First-principles data

r2SCAN with half a core hole gives an O atom (of a hydroxyl; neighbours In at 2.11 Å (which has 6 O), In at 2.29 Å (6 O), In at 2.38 Å (6 O); H at 0.980 Å; 0.98 Å from the defect) at interstitial H (charge +1; as a hydroxyl; nearest metals In at 2.4 Å, In at 2.6 Å, In at 2.7 Å, Ga at 2.8 Å and Ga at 2.8 Å) in amorphous 4:1:1 indium-gallium-zinc oxide (broadened by 1 eV, energy scale aligned to the experimental peak of ZnO) (remark: such values missed their lab check; a learned potential made the glass; includes a lasting rearrangement of the glass) an onset of the O K-edge absorption (where the cross-section reaches 0.25 Mb) of 533.20 eV, a centroid of the O K-edge absorption (over 528 to 548 eV) of 540.09 eV, a peak energy of the O K-edge absorption (1st of 2 peaks) of 534.8 eV and a peak energy of the O K-edge absorption (2nd of 2 peaks) of 540.8 eV. HSE06 on r2SCAN geometries gives an O atom (bonded to 3 Ga; 2.67 Å from the defect) (the lower in coupling of 2 such) at an O vacancy holding two H (charge 0; as two H on metals; the missing O was bonded to 3 Ga; nearest metals Ga at 1.8 Å, Ga at 1.9 Å, Ga at 2.0 Å, Ga at 2.8 Å and Ga at 3.2 Å) in a-Ga2O3 (remark: such values missed their lab check; a learned potential made the glass) a quadrupole coupling C_Q of ¹⁷O of 5.00 MHz. DD-RSH-CAM predicts that Ag replacing Ga (Ag(Ga)) in ordered Ga0.75Al0.25P (P-43m, no. 215) (ordered alloy) (remark: less sure for a partly filled d or f shell) has a transition level above valence band (+1/0) of 0.14 eV, a transition level below conduction band (+1/0) of 2.24 eV, a transition level above valence band (0/-1) of 0.67 eV, a transition level below conduction band (0/-1) of 1.71 eV, a transition level above valence band (-1/-2) of 1.07 eV and a transition level below conduction band (-1/-2) of 1.30 eV. r2SCAN+rVV10 predicts that a 6-layer stack of WSe2 in AbA CaC AbA BcB CaC AbA stacking (sites lettered from the bottom, anions in capitals) (remark: not checked against measurements) has a computed band gap of 1.18 eV. DFT-r2SCAN predicts that Ni at the coincidence interface of Rh(111) with N-terminated wurtzite AlN(000-1) (most stable site, one solute atom per 0.75 nm², matched at 4:3 surface cells, rotated by 30°, AlN strained by -0.1% and -0.1%) (remark: an idealized interface, with no sites tried inside the AlN) has a shortest Ni-Rh distance from the solute of 2.51 Å, a shortest Ni-N distance from the solute of 2.80 Å, a shortest Ni-Al distance from the solute of 3.21 Å, a Bader charge of the Ni solute of 0.38 e, a Hirshfeld magnetic moment of the Ni solute of 0.99 μB and a Voronoi volume of the Ni solute of 13.5 Å³. rev-vdW-DF2//r2SCAN+rVV10 gives the clean Rh(100) surface after uptake of 0.9 S atoms/nm² (in-plane supercell area: 1.15 nm2) (remark: r2SCAN+rVV10 missed its lab check on level shifts) a work function of 5.39 eV and a change in work function from the unmodified surface of 0.01 eV. rev-vdW-DF2 gives the band of the Mo-N stretch of N bonded to two C and Mo (mixed with the skeletal bend at C bonded to three C and N; the lower in wavenumber of 2 such; one mode per cell) at the reacting site after the step N-H* + Mo(NtBu)2(NMe2)2 → N-Mo(NtBu)2(NMe2)* + HNMe2 on NH2/NH-terminated β-Si3N4(0001) (6.0 NH2 nm⁻², 6.0 NH nm⁻²) (slab model with a cell area of 1.5 nm²) (remark: not checked against measurements; the product may have lower forms; less sure, as it couples to atoms that were held) an infrared intensity (per cell, field normal to the surface) of 2.2 km/mol. r2SCAN on HSE06 geometries gives a complex of La replacing Zr and Si replacing Hf (La(Zr)–Si(Hf)) in ordered Hf0.5Zr0.5O2 (Pc, no. 7) (polar orthorhombic phase, Hf and Zr in alternate (001) planes, charge 0, spin 1/2, about C1 symmetry, nucleus: O with 1 Hf at 1.99 Å, 1 Zr at 2.05 Å and 1 O at 2.19 Å, with the most spin) (remark: a lower, rearranged state exists; in a test radical the isotropic part was over 25% off the all-electron value) an isotropic ¹⁷O hyperfine coupling a of -75.3 MHz and an axial ¹⁷O hyperfine coupling b (A∥ = a + 2b) of -89.8 MHz.